| crystal | symmetry | theory | remark | bulk over shear modulus | longitudinal sound speed [km/s] | transverse sound speed [km/s] | mean sound speed [km/s] | Debye temperature [K] | minimum lattice thermal conductivity [W/(m K)] |
|---|---|---|---|---|---|---|---|---|---|
| Hf2AlGe4 | P-4m2, tetragonal | r²SCAN | metallic, and in good metals electrons carry most of the heat | 1.78 | 4.71 | 2.67 | 2.97 | 334 | 0.80 |